{"formula": "clean (110) surface of tungsten", "case": "reaction HfCl4 → HfCl3* + Cl* at a full inhibitor layer of acetone (bound by acetone → C3H5O* + ½ H2; 4.7 per nm²), 1.48 nm² supercell", "xc": "r2SCAN+rVV10", "remark": "not checked against measurements; the top may be a constrained point on the way into the layer", "transition-state energy (relative to the separated reactants) [eV]": -0.24, "shift of the transition-state energy by the inhibitor (inhibited less uninhibited surface, each at its best site) [eV]": 2.78}
{"formula": "fluorine-functionalized amorphous HfO₂ at a coverage of 6.7 F/nm²", "case": "reaction [C2H6N]* + MoO2Cl2 → Cl* + [C2H6N]MoO2Cl at a full inhibitor layer of (dimethylamino)trimethylsilane (bound by SiMe3(NMe2) + F* → C2H6N* + SiC3H9F; 2.5 per nm²), less one molecule per cell,, 1.19 nm² supercell", "xc": "optB88-vdW//r2SCAN+rVV10", "remark": "not checked against measurements; one patch of a glass that a learned potential made; the slab has a lower form", "transition-state energy (relative to the separated reactants) [eV]": 0.90, "activation barrier (from the adsorbed state) [eV]": 2.19}
{"formula": "clean (100) surface of TiN", "case": "reaction [C2H5O]* + Ru(chd)(CO)3 → [C2H5O]Ru(chd)(CO)2* + CO (Ru(chd)(CO)3 = tricarbonyl(1,3-cyclohexadiene)ruthenium) at a full inhibitor layer of ethanol (bound by EtOH → C2H5O* + ½ H2; 6.7 per nm²), 1.78 nm² supercell", "xc": "optB88-vdW//r2SCAN+rVV10", "remark": "not checked against measurements; from a constrained structure, not a true saddle", "transition-state energy (relative to the separated reactants) [eV]": 5.18}